First-principles data

When a missing O atom near the SiO2-on-4H-SiC interface on the polar faces (model 3) (0.7 Å into the amorphous SiO2 from interface 1, the Si face, (0001), of 4H-SiC against SiO2, total charge 0, reaction: among the atoms of Si-Si + H2, a step that breaks H-H and forms Si-H and Si-H) is calculated with r2SCAN (remark: one path at one site in one model; not checked against measurements), the ΔE = E_final − E_initial is -1.97 eV. When an unsupported (001) film with a thickness of 2.98 nm, made of TiSi2 in Fddd (a < b < c setting, 14 atomic planes, ordered F adatoms on the top face, coverage 5.1 nm⁻²) is calculated with r2SCAN, the adsorption height of F relative to the highest film atom is 1.80 Å and the shortest F–Ti adsorbate–substrate distance is 1.80 Å.